DFT results

At the rev-vdW-DF2 level, alpha-Sr2VO4(001) (I4/mmm, No. 139) (12.6 Å thick layer) shows a DOS within ~0.2 eV of E_F of 0.374 states/eV per atom and a degree of spin polarisation around E_F of 84.18 %.
At the optPBE-vdW level, SnZn2Sb2(100) (I4cm, No. 108) (16.6 Å thick layer) shows a DOS within ~0.2 eV of E_F of 0.273 states/eV per atom.
At the DFT-LDA level, the (11-20) surface of In4P3Sb (R3m) (6.4 Å film) shows an electron affinity (EA) of 4.73 eV.
At the DFT (PBEsol) level, Pt_Al in B2 IrAl (1 out of 16) shows a DOS within ~0.4 eV of E_F of 0.270 states/eV per atom.
At the DFT (PBEsol) level, Sc5IrPt4 (P4/mmm, No. 123) shows a DOS within ~0.2 eV of E_F of 0.585 states/eV per atom.
At the DFT (r2SCAN) level, AuSn4(110) (I4_1/a, No. 88) (8.8 Å thick layer) shows an average nearest-neighbor distance of 2.813 Å, an extent of the slab's atomic coordinates along the surface normal of 7.043 Å and a shortest nearest-neighbor distance of 2.750 Å.
At the TM level, Mo substituting for Ru in RuCuAl (F-43m) (12.5% Mo) shows a theoretical ε(lowest unoccupied) − ε(highest occupied) of 0.000 eV.
At the r2SCAN+rVV10 level, the (0001) surface of ScFe6Ge4 (R-3m) (19.6 Å film) (remark: not the ground state; doubtful: it includes the strain energy of another functional's geometry) shows a surface formation energy of 1.84 J/m2.
According to hybrid DFT (HSE06), Au2GeBi2 (P-1, No. 2) has a theoretical E_gap of 0.00 eV.
According to hybrid DFT (HSE06), CaLa4N4(101) (I4/m, No. 87) (8.9 Å thick layer) (remark: doubtful: it includes the strain energy of another functional's geometry) has a surface formation energy of 0.62 J/m2.
At the AM05 level, CaPd3Au2(0001) (R-3m, No. 166) (21.0 Å thick layer) shows an electron work function of 3.30 eV.
According to DFT (r2SCAN), Y6RuGa2 (P31m, No. 157) (remark: doubtful: the average over energy may be far from the value at the Fermi level itself, and can even change the other way) has a DOS within ~0.4 eV of E_F of 0.889 states/eV per atom.
At the MS1 level, a neutral Ba vacancy in BaPtIrGe2 (I-4m2) (25-atom cell, from the pure elements) (remark: doubtful: it includes the strain energy of another functional's geometry) shows a formation enthalpy of 2.45 eV.
According to r2SCAN+rVV10, Se_S in CdI2-type silicon disulfide (1 out of 36) has an energy of substitution of 0.59 eV.
According to hybrid DFT (HSE06), Al_Ni in HfCoNiSi3 (R3m, No. 160) (1 out of 4) has an energy of substitution of 0.94 eV.
At the r2SCAN+D3(BJ)-ATM level, Lu_Pt in A15 Nb3Pt (Pm-3n, No. 223) (1 out of 8) shows an energy of substitution of 3.00 eV.